Computed values

At the DFT (PBE) level, a freestanding sheet of In2SeS (strained +3% along both in-plane axes) shows a harmonic average of the effective mass of holes over crystal directions of 4.963 m₀, a strain energy Es of 12.51 meV atom⁻¹ and an average in-plane stress (tensile positive) of 1.786 N/m.

At the DFT-LDA level, GaAl2B3N6 [No. 38] shows a harmonic average of the effective mass of holes over crystal directions of 0.895 m₀.